Computed values

compound  space group  system  method  result
B2 RhBe (110) surface  -  -  PBE  work function 4.90 eV
CsCl-type MgRh (110) surface  Pm3̄m  -  r2SCAN  surface energy 1.72 J/m2
RbSrCl3  Pm-3m  -  r2SCAN+rVV10  formation energy -2.60 eV/atom
Dy2S3  Pnma  (100) surface  r2SCAN  surface energy 0.49 J/m2
Mo₃Ge₄Si₂  Pnma  -  r2SCAN  energy above competing phases 2 meV/atom
cubic perovskite CsSrBr₃  -  -  r2SCAN+rVV10  net magnetic moment 0.00 μB/atom
CsPb₂F₅  I4/mmm  -  r2SCAN  density 6.89 g/cm³; energy above competing phases 15 meV/atom; cohesive energy 3.98 eV/atom
PaC  P4/mmm  -  r2SCAN+rVV10  formation energy -0.19 eV/atom
B2 RhGa  Pm-3m  (110) surface  r2SCAN  work function 4.93 eV
BaHo₂PdO₅ (201) surface  P4/mbm  -  r2SCAN  surface energy 1.54 J/m2
MoIrPd  P2/m  (100) surface  RPBE  barrier to splitting gaseous H2 in RPBE 0.32 eV; transition-state energy for splitting H2 in RPBE 0.32 eV; energy of H2's fragments side by side in RPBE -0.41 eV
O3c vacancy with Nb and Mg neighbors in HfO₂ under Δμ(O) = −4 eV  -  -  VASP (PBEsol, Makov-Payne)  depth of the first electron 1.43 eV; relaxation energy of the first electron 0.866 eV; optical depth of the first electron 2.30 eV; correlation energy U 0.453 eV; binding energy 1.64 eV